First-principles data

Within DFT (LDA), the NiZrGe(100) surface [Pnma] (6.5 Å film) is found to have a work function φ of 4.53 eV. the Al4GaPt(110) surface [I41/amd] (4.2 Å film) was studied in DFT (r2SCAN), where its work function φ equals 4.56 eV. Within hybrid DFT (HSE06), the Mo2V9(110) surface [C2/m] (4.0 Å film) is found to have a work function φ of 3.90 eV. Within HISS, the (110) surface of RhCu4Al5 [P4/m] (9.3 Å film) is found to have a work function φ of 4.17 eV. Within hybrid DFT (HSE06), the (100) surface of HfTi4MoN6 [C2/m] (13.6 Å film) is found to have a work function φ of 3.44 eV. The (100) surface of TiPd2Au4 [C2/m] (4.5 Å film) was studied in mBEEF, where its work function φ equals 5.15 eV. Within DFT (r2SCAN), the (001) surface of Ti2Te [C2/m] (9.4 Å film) is found to have a work function φ of 3.72 eV. Within HISS, the AlCuNiIr(110) surface [F-43m] (4.1 Å film) is found to have a work function φ of 4.82 eV. Within DFT (r2SCAN), the NiIr4(10-11) surface [R-3m] (9.3 Å film) is found to have a work function φ of 5.21 eV. Within GAM, the CoNb(001) surface [Pnma] (10.0 Å film) is found to have a work function φ of 3.86 eV. Within DFT (r2SCAN), the Al5Ni4Rh(101) surface [P4/mmm] (8.5 Å film) is found to have a work function φ of 4.29 eV. The (100) surface of Sr2Pd [I4/mcm] (7.4 Å film) was studied in DFT (r2SCAN), where its work function φ equals 2.51 eV. Neutral Li_Te in a sheet of Li2TeI6 (63-atom cell) was studied in mBEEF, where its work function φ equals 6.54 eV. the AuScSi(11-20) surface [P-6m2] (8.4 Å film) was studied in DFT (PBEsol), where its work function φ equals 4.38 eV. Within DFT (LDA), Br substituting for S in a sheet of HfSTe (12.5% Br) is found to have a work function φ of 4.89 eV. the La6C2N(010) surface [C2/m] (5.5 Å film) was studied in DFT (r2SCAN), where its work function φ equals 2.60 eV. The (100) surface of Cr3NAs [I4/mcm] (7.9 Å film) was studied in DFT (r2SCAN) (remark: doubtful: the cells may be in different spin or electronic states, so their differences needn't come from the stated change), where its work function φ equals 3.30 eV. Within DFT (PBEsol), the Ru2USi2(100) surface [I4/mmm] (6.2 Å film) (remark: not the ground state) is found to have a work function φ of 4.33 eV. the CoSrGe2(11-20) surface [R-3m] (8.0 Å film) was studied in DFT (PBEsol), where its work function φ equals 3.59 eV. Within hybrid DFT (HSE06), the Bi2Mn2Ba(100) surface [I4/mmm] (6.8 Å film) (remark: not the ground state; doubtful) is found to have a work function φ of 3.43 eV. the AlIn2Sb3(100) surface [Pmmn] (10.0 Å film) was studied in hybrid DFT (HSE06), where its work function φ equals 4.25 eV. Within DFT (r2SCAN), a thin (001)-oriented layer of AuTa4 (about 11 Å thick ({110} on the underlying cubic axes), with Nb for the outermost Ta) is found to have a work function φ of 4.63 eV. A (001) film of Pd2Au4In3 (about 8 Å thick (on the ordered crystal's own axes)) was studied in hybrid DFT (HSE06), where its work function φ equals 4.61 eV. Within r²SCAN+D3(BJ), the tetragonal Al3PdCe(100) surface (4.3 Å film) is found to have a work function φ of 4.21 eV. Within AM05, the Ga2SbS4(100) surface [I4/m] (7.2 Å film) is found to have a work function φ of 5.31 eV. the Sn3AlCa4(101) surface [I4/mcm] (5.3 Å film) was studied in DFT (r2SCAN), where its work function φ equals 2.89 eV. Within r²SCAN+rVV10, the AgAu4Mn(101) surface [P4/mmm] (9.4 Å film) (remark: not the ground state) is found to have a work function φ of 4.77 eV. Within DFT (r2SCAN), the RuMnCaSi2(100) surface [I-4m2] (4.0 Å film) is found to have a work function φ of 3.48 eV. Within TM, the ZnCrTi2(110) surface [P4/mmm] (4.3 Å film) is found to have a work function φ of 4.26 eV. Within DFT (r2SCAN), the Sn2Rh2Sr(101) surface [I4/mmm] (8.2 Å film) is found to have a work function φ of 4.06 eV. Within DFT (LDA), the Al6Ag(101) surface [I4/mmm] (8.6 Å film) is found to have a work function φ of 3.87 eV. the Sc4NS(010) surface [C2/m] (10.0 Å film) was studied in DFT (r2SCAN), where its work function φ equals 3.09 eV.